DFT results

Crystal & Space group & Functional & Phonon thermal conductivity along a at 300 K from the BTE with HSE06 force constants [W m⁻¹ K⁻¹] & κ$_L$ along b at 300 K (BTE, HSE06) [W m⁻¹ K⁻¹] & c-axis lattice thermal conductivity at 300 K from the Boltzmann transport equation with HSE06 [W m⁻¹ K⁻¹] & Phonon mean free path at 50% cumulative lattice thermal conductivity at 300 K (BTE, HSE06) [nm] & Average lattice thermal conductivity without isotope scattering at 300 K from the Boltzmann transport equation using HSE06 [W m⁻¹ K⁻¹] & 4-phonon scattering normalised by total scattering for heat-transporting modes at 300 K (phonon Boltzmann equation, HSE06 hybrid DFT) [%] \\
\hline
Cu$_2$MgSnTe$_4$ & I$\bar{4}$2m, No. 121 & HSE06 hybrid DFT & 5.79 & 5.79 & 5.02 & 112.4 & 5.63 & 18.4 \\